DFT results

| Compound | Space group | System | Functional | Result |
|---|---|---|---|---|
| CoPt3Se8 | R-3m | - | r²SCAN+rVV10 | lattice constant a 7.300 Å; lattice constant c 16.59 Å; density 8.303 g/cm³; mean distance to the nearest neighbour 2.432 Å; mean spacing of the layers 5.530 Å |
| Au2ZnAt4 | P-42m | Cd substituting for Zn, 1 in 4 | r²SCAN | lattice constant a 6.605 Å; lattice constant c 6.181 Å; mean distance from the doped site to its 4 nearest neighbours 2.916 Å; change in volume per atom 1.093 % |
| MnPt4Ni4 | I4/mmm | - | r²SCAN | lattice constant a 8.019 Å; lattice constant c 3.700 Å; density 14.94 g/cm³; mean distance to the nearest neighbour 2.583 Å; mean distance from Ni to its 12 nearest neighbours 2.634 Å |
| Hf4ZnGa | P4/mcc | Cd substituting for Ga, 1 in 4 | r²SCAN | lattice constant a 6.854 Å; lattice constant c 5.035 Å; mean distance from the doped site to its 10 nearest neighbours 2.875 Å; change in volume per atom 1.416 % |